First-principles data

Crystal, Space group, System, Theory, Remark, Result
C3Ge3Si2, R3m, -, EV93, -, density of states within about 0.2 eV of the Fermi energy 0.163 states/eV per atom
Hf2MoCd, P4/mmm, -, revTPSS, -, density of states within about 0.2 eV of the Fermi energy 0.744 states/eV per atom; Fermi-surface average of vF 3.832 10⁵ m/s
Co2AgCuAl6, P3m1, at 12 gigapascals, DFT (r2SCAN), -, density of states within about 0.2 eV of the Fermi energy 0.322 states/eV per atom
Au5NiBi, P4/mmm, -, LDA (VWN), -, density of states within about 0.2 eV of the Fermi energy 0.530 states/eV per atom
Pt2Fe5Pd3, P2/m, lattice parameters set to Mn2Fe5Pd3 values, DFT-PBEsol, -, density of states within about 0.2 eV of the Fermi energy 0.567 states/eV per atom; spin polarization ratio near the Fermi energy -34.19 %; maximum site-projected spin moment 2.804 μ_B
K2VFCl4, P4/mmm, -, DFT (LDA), -, density of states within about 0.2 eV of the Fermi energy 0.540 states/eV per atom; spin polarization ratio near the Fermi energy 100 %; maximum site-projected spin moment 1.457 μ_B
CuNiO2, R-3m, lattice parameters set to CuFeO2 values, DFT (r2SCAN), "doubtful: a control may not isolate what it is meant to, or may not be quite as described", density of states within about 0.2 eV of the Fermi energy 0.446 states/eV per atom; Fermi-surface average of vF 2.585 10⁵ m/s; spin polarization ratio near the Fermi energy 100 %; maximum site-projected spin moment 1.060 μ_B
ScAgLi2, Fm-3m, on the lattice of ScAgZn2, DFT-PBEsol, -, density of states within about 0.2 eV of the Fermi energy 1.292 states/eV per atom; Fermi-surface average of vF 2.591 10⁵ m/s